Simulation summary

silicon-rich hydrogenated amorphous silicon nitride (SiN:H) with 13% H (modelled as Si52N56H16), reaction Si-H + HBr → Si-Br + H2 of one molecule with one Si-H bond, at one 1.5 Å bond picked for a low transition state and for a low product, with the attacked Si bonded to 1 H, 2 N and 1 Si, and the leaving H to 1 Si, before the molecule comes by r²SCAN+rVV10 (remark: the glass is a bond-switching model) -> net charge on the attacked Si by Bader partitioning 2.15 e, Bader charge of the leaving hydrogen -0.66 e
cuprite (red copper oxide), pair made of a Zn dopant on a Cu site and a Zn dopant on a Cu site, charge 0, atom: O with 3 Cu at 1.82 to 1.89 Å and 1 Zn at 1.96 Å, 2.0 Å from the defect by r²SCAN ΔSCF (remark: such values missed their lab check) -> initial-state term of ΔEB(O 1s) (defective minus perfect crystal) -0.31 eV
bond-breaking attack by aqueous H2O2, whose O–O bond stays intact, on the In–O bond of the In-silicate model cluster In(OH)2(H2O)–OSi(OH)3, 3 further explicit waters, etchant at 1 mol/L, a path on which the metal first binds the new group by ωB97M-V/C-PCM//B3LYP-D4 (remark: this method missed its lab check; the change with temperature is unreliable; a structure keeps a stray imaginary mode; the metal has fewer neighbors than in many solids, so may react far more easily than its film; the metal may hold too few waters; ωB97M-V's barriers on metals are below measured ones; forms with a further bridge, which can be much lower, were left out) -> common logarithm of the transition-state theory (TST) rate per bond per second in 1 molar etchant at 80 °C 6.0
pristine Ag(111), gain peak (mostly the rock of CH3 bonded to N) in the infrared difference spectrum (after less before, reacting groups only, field normal to the surface, 20 cm-1 line width) of the step SiMe3(NMe2) → SiMe3* + NMe2*, 1.2 nm² cell by r²SCAN+rVV10 (remark: not checked against measurements; the product may have lower forms) -> per-cell gain in infrared absorption intensity, given as that of one equally tall line 1.0 km/mol
beta-gallium sesquioxide, pair made of a F dopant on an O site and a missing Ga atom, on the Ga site with 4 O neighbours at a mean 1.84 Å and the O site with 3 Ga neighbours at a mean 1.91 Å, net spin 3 μB at charge +1 and 2 μB at charge 0, in a metastable form at charge 0 by HISS (remark: the spin is unsure; such values missed their lab check) -> ΔE_rel at q = +1, initial geometry q = 0 1.44 eV, Huang–Rhys factor in charge state +1, starting from the geometry of charge state 0 34, effective phonon frequency ħΩ for charge state +1 in the +1/0 configuration coordinate diagram 37 meV, ΔE_rel at q = 0, initial geometry q = +1 1.52 eV, Huang–Rhys factor in charge state 0, starting from the geometry of charge state +1 33, effective phonon frequency ħΩ for charge state 0 in the +1/0 configuration coordinate diagram 41 meV
Sb adatom on Pd(100) by PBEsol -> adatom–surface-atom exchange energy 0.547 eV
Cd-substituted perovskite BaTiO3 (1 Cd on Ba sites per 8 formula units), stress-free, space group Cm by r²SCAN+rVV10 (remark: not checked against measurements; functionals give different space groups) -> maximum oxygen offset with respect to its site in the ideal structure 0.11 angstrom
reaction Pt(CH3)3(Cp)* → Pt(cyclo[CCHCHCHCH])(CH3)3* + H* on Si-terminated PtSi(011) (axes b < a < c) precovered with 5.7 I per nm², 1.58 nm² cell by harmonic transition-state theory on rev-vdW-DF2 (remark: this method missed its lab check on clean surfaces' barriers; the layer rearranges into a higher form than its reference, and a lower one may exist; may be too fast, as any rise to the separated fragments isn't counted) -> log10 γ (reaction probability per gas-phase collision with the surface, no blocking by the layer, 300 °C) -18.5
ZnF2(110) with one added ZnF2 unit, ligand transfer F* + AlCl(CH3)2 → CH3* + AlFCl(CH3), which hands CH3 to the added Zn atom (originally bonded to 5 F), 1.65 nm² cell by r²SCAN+rVV10 (remark: a surface atom is also pulled from its site) -> bond length of the newly formed C–Zn bond in the product state 1.91 angstrom
bare Mo(110), band of the C-O stretch of O bonded to C and two Mo (the 2nd highest in wavenumber of 3 such; one mode per cell) at the reacting site after the step Ru(dmbd)(CO)3 → Ru(dmbd)(CO)2* + CO* (dmbd = 2,3-dimethylbutadiene), 1.1 nm² cell by PBEsol (remark: such values missed their lab check in r2SCAN+rVV10; the product may have lower forms) -> harmonic vibrational frequency 1127 cm-1
non-crystalline In–Ga–Zn oxide with [In]:[Ga]:[Zn] = 3:2:1, O atom (bonded to 3 In; 2.74 Å from the defect) at an O vacancy holding two H (charge 0; as two H on metals; the missing O was bonded to 2 In and 2 Ga; nearest metals Ga at 1.6 Å, Ga at 1.9 Å, In at 2.9 Å, In at 3.4 Å and In at 3.5 Å) by HSE06 on r²SCAN geometries (remark: such values missed their lab check; a learned potential made the glass; includes a lasting rearrangement of the glass) -> ¹⁷O C_Q 6.45 MHz
Ir/Al(111) (single adatom, 3% biaxial tensile strain) by PBEsol (remark: the same calculation in r2SCAN+rVV10 missed its lab check on metal adatoms; the adatom is metastable, as it's lower once it enters or rearranges the surface; it's partly embedded in the top layer) -> adsorption energy relative to the free atom (negative = bound) -8.279 eV
α-aluminum(III) oxide (R-3c, rhombohedral), pair made of a Ga dopant on an Al site and a Zr dopant on an Al site, charge -1, atom: Ga with 3 O at 1.92 Å, part of the defect by r2SCAN -> ground-state Bader charge of Ga 1.09 e
amorphous InGaO_x (In/Ga = 1/2), O atom (neighbours Ga at 1.86 Å (which has 4 O), Ga at 1.86 Å (4 O), In at 2.19 Å (5 O); 3.72 Å from the defect) at an O vacancy (charge 0; the missing O was bonded to 1 In and 2 Ga; nearest metals Ga at 1.6 Å, In at 1.7 Å, Ga at 1.9 Å, Ga at 3.0 Å and Ga at 3.4 Å) by r²SCAN with a full core hole (remark: such values missed their lab check; a learned potential made the glass) -> shift in the O K-edge absorption threshold with respect to the same atom without the defect 0.53 eV, O K-edge absorption centroid shift relative to the same atom without the defect -0.05 eV
clean GaAs(110), surface As atom (bonded to 3 Ga, and to Si of the adsorbate; 0.4 Å below the adsorbate-free surface's top heavy atom) beside reacted Si2Cl6 (split into Cl5Si2 (on As) and Cl (on Ga)), coverage 0.74 per nm² by r²SCAN on r²SCAN+rVV10 geometries (remark: other products may be lower) -> Bader charge on As in the ground state -0.84 e, Bader charge on As in the core-hole state, including the charge of the hole -0.94 e
cubic TaC (tantalum(IV) carbide) (Fm-3m, cubic), freestanding 1.79-nm-thick (100)-oriented thin film, 8 atomic layers by RPBE on rescaled r²SCAN geometries -> DOS at EF 0.350 states/(eV atom)
monolayer of WS2, one impact of a neutral 25 eV Ar atom, incident along the normal, on a line that passes 0.49 Å from S at the top and 1.42 Å from W 1.6 Å below the top, slab at 0 K, at the moment of the greatest force on the projectile by r²SCAN+rVV10 on r²SCAN geometries (remark: not checked against measurements; one trajectory, not a mean) -> potential energy U, with U = 0 for the slab at rest and the projectile infinitely far away 11.80 eV
the fourth transition state in the aqueous cleavage of the Sn-O bond of Sn(OH)3-OSn(OH)3 (a cluster model of SnO2) by H3PO4, no further explicit waters, etchant at 1 mol/L, a path on which the metal first binds the new group; at this point: Sn-O breaks by ωB97M-V/SMD//B3LYP-D4 -> WBI of the Sn–O bond to the leaving group 0.04, IAO charge on the central Sn atom 2.04 e, partial charge on the leaving oxygen from intrinsic atomic orbital analysis -0.88 e
amorphous InGaZnO4 (cooled at 3 K/ps), Ga atom (neighbours O at 1.85, 1.88 and 1.92 Å; H at 1.93 Å; nearest metal Ga at 2.59 Å; 1.86 Å from the defect) with the most spin in its sphere at an O vacancy holding one H (charge 0; as H on metal; the missing O was bonded to 3 Ga; nearest metals Ga at 1.7 Å, Ga at 1.9 Å, Ga at 2.2 Å, Ga at 3.0 Å and Zn at 3.4 Å) by HSE06 on r²SCAN geometries (remark: not checked against measurements; a learned potential made the glass; this method's Ga and In couplings were 30 to 70% too small in two measured radicals; the isotropic part lacks core polarization; this form is never the stable one in HSE06) -> isotropic hyperfine parameter for ⁶⁹Ga 1451 MHz, ⁶⁹Ga hyperfine tensor eigenvalue closest to zero 1396 MHz, gallium-69 principal hyperfine parameter A of intermediate magnitude 1397 MHz, principal ⁶⁹Ga HFCC (largest in magnitude) 1560 MHz
the gas-phase ligand exchange NiCp(NO) + AlH3 → NiH(NO) + AlH2Cp by r²SCAN-D4//ωB97X-D3(BJ) (remark: not checked against measurements; spin-contaminated) -> singlet TS enthalpy at 298 K with respect to the isolated reactants (step 1 of 2) -16.4 kJ mol⁻¹
cubic Nb3Al (triniobium aluminide) (Pm-3n, cubic), freestanding 1.5-nm-thick (100)-oriented thin film, 11 atomic layers, both faces Al/Nb-terminated by r2SCAN (remark: magnetic here, unlike the bulk, perhaps spuriously; functionals differ widely on its moments) -> DOS at EF 1.18 states/(eV atom)
bare m-HfO2(-111) surface, I atom (bonded to 2 Hf of the surface) of reacted TiI4 (split into I3Ti (on Hf and O) and I (on Hf)), coverage 0.76 per nm² by r²SCAN ΔSCF on r²SCAN+rVV10 geometries (remark: its lab check passed, but had no case like this; other products may be lower) -> I 3d5/2 BE (vs. E_vac of the adsorbate-free surface, one-point calibration to experiment) 624.04 eV
rhombohedral ordered PbZr0.5Ti0.5O3 (R3m, rhombohedral), Rh dopant on a Pb site, on the 3a site with 9 O neighbours at a mean 2.77 Å by G₀W₀@r²SCAN + r²SCAN relaxation energies (remark: less sure for a partly filled d or f shell; the host's gap is unsure; not converged with the cell's size; not checked against measurements) -> ε(2+/+) − Ev 0.67 eV
the reaction CH3CH(CH3)OH* → CH3CH(CH3)O* + H* on Ru(0001) precovered with 1.3 hfac per nm², 1.59 nm² cell, hfac: hexafluoroacetylacetonate by rev-vdW-DF2 (remark: this method missed its lab check on clean surfaces' barriers; the barrier may be too high, as the path starts above the reactants' lowest state) -> activation energy (Ea) relative to the adsorbed reactant state 1.05 eV